gaseous HfCpMe⁺ (doublet, cation of: (cyclopentadienyl)(methyl)hafnium) was studied in ωB97X-D3(BJ), where its shortest centre–ligand Hf–C bond distance equals 2.156 angstrom, its max. central atom-ligand distance d(Hf-C) equals 2.468 angstrom and its C–Hf–Cp bond angle equals 114 deg.

Within ωB97X-D3(BJ), gaseous HfCpH3⁻ (doublet, anion of: (cyclopentadienyl)trihydridohafnium) is found to have a shortest centre–ligand Hf–C bond distance of 2.368 angstrom, a max. central atom-ligand distance d(Hf-C) of 2.570 angstrom, a shortest centre–ligand Hf–H bond distance of 1.922 angstrom, a max. central atom-ligand distance d(Hf-H) of 1.963 angstrom, a θ_min(Cp–Hf–H) of 107 deg and a max ∠(Cp–Hf–H) of 131 deg.

gaseous HfCp2Cl⁻ (singlet, anion of: chlorobis(cyclopentadienyl)hafnium) was studied in ωB97X-D3(BJ), where its shortest centre–ligand Hf–C bond distance equals 2.364 angstrom, its max. central atom-ligand distance d(Hf-C) equals 2.527 angstrom, its Hf–Cl interatomic distance equals 2.498 angstrom, its Cl–Hf–Cp bond angle equals 110 deg and its Cp(centroid)–Hf–Cp(centroid) angle equals 139 deg.

Within PBE0-D3(BJ), gaseous HfCp(NEtMe)3 is found to have a shortest center-to-ligand Hf-C distance of 2.516 angstrom, a longest Hf-C bond length, centre to ligand of 2.564 angstrom, a shortest center-to-ligand Hf-N distance of 2.037 angstrom, a longest Hf-N bond length, centre to ligand of 2.058 angstrom, an IAO charge on the central Hf of 1.33 e and a q_Bader(Hf), central atom of 2.38 e.

gaseous HfCp2(OMe)2⁻ (doublet, anion of: bis(cyclopentadienyl)dimethoxohafnium) was studied in ωB97X-D3(BJ) (remark: more diffuse functions might bind the anion more; the ion is at best metastable), where its shortest centre–ligand Hf–C bond distance equals 2.457 angstrom, its max. central atom-ligand distance d(Hf-C) equals 2.556 angstrom, its shortest centre–ligand Hf–O bond distance equals 2.077 angstrom, its max. central atom-ligand distance d(Hf-O) equals 2.092 angstrom, its Cp(centroid)–Hf–Cp(centroid) angle equals 133 deg and its θ_min(Cp–Hf–O) equals 107 deg.

Within ωB97X-D3(BJ), gaseous HfCp2Br⁻ (singlet, anion of: bromobis(cyclopentadienyl)hafnium) is found to have a shortest centre–ligand Hf–C bond distance of 2.356 angstrom, a max. central atom-ligand distance d(Hf-C) of 2.525 angstrom, a Hf–Br interatomic distance of 2.651 angstrom, a Br–Hf–Cp bond angle of 110 deg and a Cp(centroid)–Hf–Cp(centroid) angle of 139 deg.

Within PBE0-D3(BJ), gaseous HfCp2Br2 is found to have a shortest center-to-ligand Hf-C distance of 2.471 angstrom, a longest Hf-C bond length, centre to ligand of 2.516 angstrom, a central-atom-to-ligand Hf-Br distance of 2.563 angstrom, an IAO charge on the central Hf of 1.15 e and a q_Bader(Hf), central atom of 2.19 e.

gaseous HfCp2Cl⁺ (singlet, cation of: chlorobis(cyclopentadienyl)hafnium) was studied in ωB97X-D3(BJ), where its shortest centre–ligand Hf–C bond distance equals 2.442 angstrom, its max. central atom-ligand distance d(Hf-C) equals 2.469 angstrom, its Hf–Cl interatomic distance equals 2.345 angstrom, its min ∠(Cl–Hf–Cp) equals 112 deg, its maximum Cl–Hf–Cp angle equals 113 deg and its Cp(centroid)–Hf–Cp(centroid) angle equals 135 deg.